{"formula": "orthorhombic Hf3Fe", "sg": "Cmcm, no. 63", "xc": "MS0", "mean density of states in a window of roughly ±0.2 eV centred on EF [states/eV per atom]": 1.136}
{"formula": "Sr6Pt2Au", "sg": "P-31m", "case": "-1.2% biaxial strain in the (0001) plane", "xc": "DFT (r2SCAN)", "remark": "doubtful: the k-mesh, or the interpolation on it, may be too coarse", "mean density of states in a window of roughly ±0.2 eV centred on EF [states/eV per atom]": 0.491}